Computed values

Crystal; System; Functional; Remark; Shift of the valence band edge on doping (aligned at the host's cores) [eV]; Spectral weight kept by the valence band edge [%]; Share of the valence band edge on Si [%]; Shift of the conduction band edge on doping (aligned at the host's cores) [eV]; Spectral weight kept by the conduction band edge [%]; Share of the conduction band edge on Si [%]
In-site-doped InP (F-43m) with 3.1×10²⁰ Si atoms per cm³ (1.56% of that sublattice); neutral dopants in a periodic supercell, lattice constants fixed at the undoped r2SCAN+rVV10 values, without SOC; TASK on r2SCAN geometries; not checked against measurements; -0.026; 97; 0.1; -0.097; 90; 2.6